compound, symmetry, functional, result
IrPdB, "Fdd2, No. 43", r²SCAN, DOS(EF) (with SOC) 0.40 per eV per atom
In14SnSb, "Amm2, No. 38", r²SCAN, DOS(EF) (with SOC) 0.44 per eV per atom
MgAu3Zn3, R-3, r²SCAN, DOS(EF) (with SOC) 0.24 per eV per atom
TaNbCo6, "Pmm2, No. 25", r²SCAN, DOS(EF) (with SOC) 0.73 per eV per atom; cohesive energy Ec including the spin-orbit interaction 5.25 eV/atom
Ti2AuGa, "P4/mmm, No. 123", r²SCAN, DOS(EF) (with SOC) 0.55 per eV per atom
MoPt9Cu2, "P4/mmm, No. 123", r²SCAN, DOS(EF) (with SOC) 0.97 per eV per atom
TaNiSe3, "P21/m, No. 11", r2SCAN+rVV10, DOS(EF) (with SOC) 0.41 per eV per atom
Pt6Cu5Al, Cmmm, r²SCAN, DOS(EF) (with SOC) 0.44 per eV per atom; cohesive energy Ec including the spin-orbit interaction 4.85 eV/atom
HfNi4, "P4/mmm, No. 123", r²SCAN, DOS(EF) (with SOC) 0.45 per eV per atom; cohesive energy Ec including the spin-orbit interaction 5.22 eV/atom
MgMoSn4, I4/mcm, r²SCAN, DOS(EF) (with SOC) 0.73 per eV per atom
Ag2SnBi, "P4/mmm, No. 123", r²SCAN, DOS(EF) (with SOC) 0.39 per eV per atom
Mg8Au2Ge, "Immm, No. 71", r²SCAN, DOS(EF) (with SOC) 0.28 per eV per atom
YbGa5, "I4/mmm, No. 139", r²SCAN, DOS(EF) (with SOC) 0.43 per eV per atom
U2Mn12P7, "P-6, No. 174", r²SCAN, DOS(EF) (with SOC) 0.65 per eV per atom
Ba2AuZn3Sn4, "P-4m2, No. 115", r²SCAN, DOS(EF) (with SOC) 0.30 per eV per atom
SrAu, "Pnma, No. 62", r²SCAN, DOS(EF) (with SOC) 0.51 per eV per atom
Ca2Ir2Zn3, "C2/m, No. 12", r²SCAN, DOS(EF) (with SOC) 0.45 per eV per atom; cohesive energy Ec including the spin-orbit interaction 3.47 eV/atom
Au3In, "I4/mmm, No. 139", r²SCAN, DOS(EF) (with SOC) 0.30 per eV per atom
HfPdAu, "Cmmm, No. 65", r²SCAN, DOS(EF) (with SOC) 0.24 per eV per atom
Mg4PtGa3, Pmm2, r²SCAN, DOS(EF) (with SOC) 0.31 per eV per atom
YSb2, "Pnma, No. 62", r2SCAN+rVV10, DOS(EF) (with SOC) 0.53 per eV per atom
Sc5Ru4Pt, "P4/mmm, No. 123", r²SCAN, DOS(EF) (with SOC) 0.51 per eV per atom; cohesive energy Ec including the spin-orbit interaction 5.71 eV/atom
AgSb2S4, "C2/c, No. 15", r²SCAN, DOS(EF) (with SOC) 0.35 per eV per atom
V4W3Mo4, "I4/mmm, No. 139", r²SCAN, DOS(EF) (with SOC) 0.56 per eV per atom